Computed values

Calculations on the (110) surface of RhSbS in P213 (ending in S over Rh, from the bulk band edges) with HSE06 yield a valence band maximum below the vacuum level of 5.50 eV. With r²SCAN+rVV10, we obtain for the (210) face of MgCd3Se4 (magnesium cadmium selenide) in No. 215 (terminated by Cd (out of MgCd) over a half layer of Se, a half layer of Cd and 2 Se, from the bulk band edges) a valence band maximum below the vacuum level of 5.90 eV.